Calculated properties

crystal	case	method	remark	result
Al(CH3)2ClF* dissociation to Al(CH3)ClF* + CH3* on Al3Ti(110)-Al	-	r²SCAN+rVV10//rev-vdW-DF2	this method puts whole depositions too far uphill	ΔE_rxn (species adsorbed separately) -0.12 eV
In-Ga-Zn oxide (amorphous, 3:1:2 metal atomic ratio)	10 non-hydroxyl O atoms (those within 4 Å of the defect) at interstitial H (charge +1; as a hydroxyl; nearest metals Zn at 2.2 Å, Ga at 2.5 Å, In at 2.6 Å, In at 2.9 Å and In at 2.9 Å)	r2SCAN meta-GGA	not checked against measurements; a learned potential made the glass; without the cell's charged background, about 0.2 eV higher per unit of positive charge	average initial-state O 1s core-level binding energy shift relative to the same atoms in the defect-free structure 0.09 eV